- α-Al2O3 [R-3c], Tc(Al) defect, charge +3, spin 1/2, about C1 symmetry, nucleus: Tc with 6 O at 1.76 to 1.97 Å, part of the defect and with the most spin: r2SCAN on HSE06 geometries (remark: not checked against measurements) C_Q(⁹⁹Tc) -34.1 MHz